DFT results

Formula	Space group	Case	Theory	Result
InVO4	Cmcm	-	PBEsol+DMFT	maximum dynamically screened moment of a d shell in the paramagnetic state 0.050 μB; largest instantaneous d-shell magnetic moment 1.478 μB
Y2AlGaW2O12	P-3	-	PBEsol	formation energy -2.6 eV per atom
CaO2	Cmcm	(001) biaxial strain, ε = -1.5%	PET-OMat-S (machine-learned potential)	total energy per atom referenced to zero strain 2.934 meV per atom; mean in-plane stress σ∥ (positive = tensile) -2.258 GPa
Mo4Cu3Pt	Fmm2	-	LDA	N(E) within ~0.2 eV of EF 0.711 states/eV per atom
KBiHf2O6	P4mm	-	HSE06	calculated minimum direct band gap 4.578 eV
WSnO4	Cmmm	-	PBEsol	N(E) within ~0.4 eV of EF 0.484 states/eV per atom; G_VRH 86.64 GPa; isotropic Young's modulus in the Voigt–Reuss–Hill (VRH) scheme 206.3 GPa; max. Γ phonon freq. (computed cell) 660.5 cm⁻¹; ν_VRH 0.191; polycrystalline longitudinal sound velocity 5.166 km s⁻¹
Ge2Sn	Imm2	-	r2SCAN	N(E) within ~0.2 eV of EF 0.019 states/eV per atom
ScZr4NbSi4	P4/m	-	PBEsol	incompressibility 143 GPa